r2SCAN gives rubidium dysprosium oxide (RbDyO2) (space group R-3m, #166) a density of 6.81 g/cm³ and an energy above competing phases of -115 meV/atom. r2SCAN+U gives magnesium dichromate (space group C2, #5) a density of 2.89 g/cm³ and an energy above competing phases of 16 meV/atom. HSE06 gives lead magnesium fluoride (Pb2MgF6) (space group P-3m1, #164) a magnetic moment of 0.00 μB per atom. r2SCAN+U predicts that lithium silver cobalt oxide (LiAgCo2O4) (space group P63/mmc, #194) has a volume of 9.4 Å³ per atom. PBEsol+DMFT at 600 K gives orthorhombic barium vanadium sulfide (space group Cmc21, #36) (double counting: following, kelvin: 600) a magnetic ions' share of the states at the poorer edge of that gap of 0.0 %. the learned potential PET-MAD, at its own relaxed structure and not DFT's gives sodium ruthenium phosphide (NaRu2P2) (space group P4mm, #99) a volume, as a learned potential alone relaxes it of 21.11 Å³ per atom, a formation energy, as a learned potential alone relaxes it of -0.594 eV per atom and an energy above rivals, as a learned potential alone relaxes it of 111 meV per atom. r2SCAN predicts that μ-Ta7Ni6 has a density of 14.51 g/cm³, an energy above competing phases of 13 meV/atom, a cohesive energy of 6.70 eV/atom and a states at Fermi level of 0.96 per eV per atom. r2SCAN+D4 gives C2N4S2 (space group C2/m, #12) a theoretical least direct gap of 2.91 eV.